compound, space group, system, functional, result
trigonal Na2NiO2, No. 164, -, PBEsol+U+SOC, net magnetization 0.32 Bohr magnetons per atom
orthorhombic Rh2PtCu3, No. 38, -, r²SCAN, largest Pt–ligand distance in the first coordination shell 2.680 Å
cubic Rb2NaCaF6, No. 225, at 12 GPa, PET-OMAD-S (machine-learned potential), volume 14.2 Å³/atom
rhombohedral LaYPS, No. 160, -, optB88-vdW, average DOS within approximately ±0.2 eV of the Fermi level 0.359 states/eV per atom; ⟨vF⟩ 6.539 10⁵ m/s
triclinic Zn4SnGe3N8, No. 1, -, GLLB-SC, computed VBM–CBM gap 2.45 eV
Y3RuAu2, P4/mmm, -, SevenNet-0 (machine-learned potential), E_form -0.73 eV atom⁻¹
monoclinic Cu3Ga2, No. 12, -, GGA-PBEsol, bulk elastic modulus 129 GPa
Na2CdZn3AlGaO8, P1, -, GGA-PBEsol, lowest ω_opt(Γ) (< 0 if imaginary) 79.62 cm-1; ε∞ (isotropic average) 3.860; static refractive index n(0) averaged over directions 1.965